First-principles data

hexagonal lanthanum oxide (P-3m1), F_i; the study of a defect (r²SCAN, against HSE06's band edges); E_form (mid-gap Fermi level, growth conditions favoring the defect) 0.32 eV; midgap interstitial formation energy E_form relative to the elemental phase -3.50 eV
NiGe2 (Cmce), (210) surface, no spin; RPBE; E_vac − EF 4.39 eV
Al14Mg3O24 (Cm); r2SCAN; self-trapped hole level depth 2.59 eV; hole self-trapping energy 1.217 eV
ReWB (Fmmm), (110) surface plane; r2SCAN; E_vac − EF 4.37 eV
NbHfN (P4/nmm), (001) surface plane, slab: large; RPBE; hydrogen adsorption energy calculated with the RPBE functional -0.585 eV
Zn5NiZr (P4/mmm); r2SCAN; K0 109 GPa
SrCu2Al3 (Cmcm); r²SCAN+rVV10; shear modulus of elasticity 55 GPa; elastic modulus 135 GPa
Ag2GeSe2S (Cmc2_1); DD-r²SCANH with spin-orbit coupling; calculated energy band gap 1.14 eV
ZrHf3Sr24O32 (Pm-3m); r2SCAN; mass density 5.17 g/cm³; E_hull (compound itself excluded from the hull) 23 meV per atom; energy of cohesion 5.82 eV per atom
Rh2NiMg3 (Cmmm), (010) surface plane; r2SCAN; surface energy γ 1.64 J/m²
Zn16Tl15Li16NaS32 (P1); r²SCANh; V/N 20.9 A^3/atom
LaYSiO4CN2 (P2_1/c); HSE06; calculated energy band gap 5.25 eV
Ni15TaSi24 (P3m1), (10-10) surface plane, spin-restricted; r2SCAN; surface energy γ 1.46 J/m²
Ir2Sr3O9 (R-3c); HSE06; V/N 13.2 A^3/atom
Cs2GeCl6 (Fm-3m); HSE06; calculated Eg^dir 3.46 eV
Sn2LiAs3 (Cc); r2SCAN; total magnetic moment per atom 0.00 Bohr magnetons per atom
alpha-B (R-3m); the study of doping limits (r²SCAN, against HSE06's band edges); n-type doping limit (E_CBM − EF) -0.37 eV; E_pin(p-type) − E_VBM -1.08 eV; lower of the n-type and p-type doping limits -1.08 eV
Ag3NbTe4 (P-43m); HSE06; calculated Eg^dir 2.02 eV
YCoNi4 (Cmmm); r2SCAN; average energy of a set of vacancies 1.62 eV
CdSc2O (R-3m); r2SCAN; V/N 16.6 A^3/atom
Sc8CN3 (R-3m), (01-15) surface plane; r2SCAN; surface energy γ 1.52 J/m²
strontium thioaluminate (Fddd), W_Al; the study of a defect in HSE06 (with r²SCAN's lattice and size correction); HSE06 donor ionization energy 2.52 eV; HSE06 defect acceptor level above the VBM 3.82 eV; depth of the deepest CTL from the closest band edge (HSE06 hybrid functional) 2.29 eV
Cd7Be8SnO16 (I-4); a learned potential, harmonic, on a structure that the potential relaxed and DFT didn't; frequency of the softest zone-centre optic mode with a machine-learning interatomic potential (negative when imaginary) 42 1/cm; ω_max(Γ) (MLIP, no LO-TO splitting) 787 1/cm; minimum phonon frequency over cell-doubling q-points with a machine-learned interatomic potential (negative values denote imaginary frequencies) -26 1/cm; frequency of the most unstable phonon mode with a machine-learned interatomic potential (negative, or 0 if all modes are stable) -26 1/cm; maximum phonon frequency (machine-learning potential) 842 1/cm
In2Ba3O6 (I4/mmm); r2SCAN (remark: no self-trapped carrier was found); EST (electron) 0.00 eV; electron self-trapping energy at a metal or metalloid site 0.00 eV
Ti7Zn8YF48 (R-3); r2SCAN; E_f -3.25 eV per atom
La3AuO (Pnma), (121) surface; r2SCAN; surface energy γ 0.95 J/m²
HfAu2 (Immm); r2SCAN; E_f -0.60 eV per atom
ZnBaGeSe4 (Ama2); r²SCAN+rVV10; K0 32 GPa
Nb3B2 (P4/mbm); PBEsol; V/N 12.4 A^3/atom
InCd2AgS4 (I-42m); HSE06; calculated energy band gap 1.77 eV
BaNiF4 (Cmc21); HSE06; E_f -3.27 eV per atom
Ni7Mg24LiO32 (P4/mmm); r²SCAN+U; K0 173 GPa